We ran HSE06 on the (11-20) surface of MnFePdNi (P3m1) (3.8 Å film) and found that its DOS within ~0.2 eV of EF is 0.213 states/eV per atom, its spin polarization P close to the Fermi level is -8.66 % and its highest spin moment of any atom is 4.147 μ_B.
When the (11-20) facet of trigonal Al2NbZr3C2 (P3m1, no. 156) (6.5 Å thin film) is calculated with r2SCAN, the DOS within ~0.2 eV of EF is 0.562 states/eV per atom.
We ran PBEsol on the (10-10) facet of hexagonal Sn2Al3RhLa3 (P-62m, no. 189) (6.4 Å thin film) and found that its DOS within ~0.2 eV of EF is 0.886 states/eV per atom.
When the (110) facet of cubic InRu2Ta (Fm-3m, no. 225) (4.5 Å thin film) is calculated with r2SCAN (remark: doubtful), the DOS within ~0.2 eV of EF is 0.870 states/eV per atom.
We ran HSE06 on the (110) facet of tetragonal Au3TiMg2 (P4/mmm, no. 123) (6.7 Å thin film) and found that its DOS within ~0.2 eV of EF is 0.359 states/eV per atom and its highest spin moment of any atom is 1.337 μ_B.
We ran HSE06+D3(BJ) on a two-dimensional crystal of monoclinic Sn3TaS6Se2 (Pm, no. 6) (2-layer slab) and found that its DOS within ~0.2 eV of EF is 0.119 states/eV per atom.
When orthorhombic Au3Sb2 (Pbam, no. 55) is calculated with LDA (remark: doubtful), the DOS within ~0.2 eV of EF is 0.378 states/eV per atom.
When the (001) facet of monoclinic Cu2Mg2Ca (C2/m, no. 12) (10.0 Å thin film) is calculated with r²SCAN+D3(BJ), the DOS within ~0.2 eV of EF is 0.426 states/eV per atom.
When the (100) facet of orthorhombic In3Se2 (Fdd2, no. 43) (9.1 Å thin film) is calculated with PBEsol, the DOS within ~0.2 eV of EF is 0.369 states/eV per atom.
We ran SG4 on the (10-10) facet of hexagonal Au6Ba2Ge3 (P-62m, no. 189) (20.5 Å thin film) and found that its DOS within ~0.2 eV of EF is 0.392 states/eV per atom.
We ran HSE06 on the (010) facet of monoclinic Ga2Rh4La3 (C2/m, no. 12) (4.2 Å thin film) and found that its DOS within ~0.2 eV of EF is 0.541 states/eV per atom.
We ran PBEsol on the (101) facet of tetragonal Co2Sr3O4Cl2 (I4/mmm, no. 139) (11.4 Å thin film) (remark: doubtful) and found that its DOS within ~0.2 eV of EF is 0.540 states/eV per atom.
We ran WC on the (110) facet of tetragonal AuRhMg2 (P4/mmm, no. 123) (9.1 Å thin film) and found that its DOS within ~0.2 eV of EF is 0.385 states/eV per atom.
When the (010) facet of monoclinic La6GeSe5 (C2/m, no. 12) (19.3 Å thin film) is calculated with r²SCAN+SOC, the DOS within ~0.2 eV of EF is 0.499 states/eV per atom.
When the (11-20) facet of trigonal Cu2CaAs2 (P-3m1, no. 164) (8.0 Å thin film) is calculated with r²SCAN+SOC, the DOS within ~0.2 eV of EF is 0.575 states/eV per atom.
We ran PBEsol on the (001) facet of orthorhombic Zn2AgPd8 (Immm, no. 71) (11.9 Å thin film) and found that its DOS within ~0.2 eV of EF is 0.995 states/eV per atom.